DFT results

Within r2SCAN+SOC, Zr₅Ir₄Co in P4/mmm is found to have a density of states N(E) averaged over approximately EF ± 0.2 eV of 0.722 states/eV per atom, a highest spin magnetic moment among all atomic sites of 1.464 μ_B and a magnitude of the largest atomic orbital magnetic moment of 0.054 μ_B.
Ag₂Au₆GeSb in C2 (keeping the Ag₂Au₆InSb lattice) was studied in AM05, where its density of states N(E) averaged over approximately EF ± 0.2 eV equals 0.256 states/eV per atom.
Mo₃Pt₄Co in Cmm2 was studied in PBEsol, where its density of states N(E) averaged over approximately EF ± 0.2 eV equals 0.903 states/eV per atom, its Hill shear modulus equals 111.7 GPa, its Hill-averaged Young's modulus equals 296.1 GPa, its Poisson's ratio (Hill) equals 0.326, its longitudinal sound speed in the polycrystalline material equals 5.177 km/s and its S-wave velocity of the polycrystalline material equals 2.632 km/s.
CrPd₂ in Cmcm was studied in r2SCAN (remark: not the ground state), where its density of states N(E) averaged over approximately EF ± 0.2 eV equals 1.106 states/eV per atom, its degree of spin polarisation around EF equals 66.29 % and its highest spin magnetic moment among all atomic sites equals 3.547 μ_B.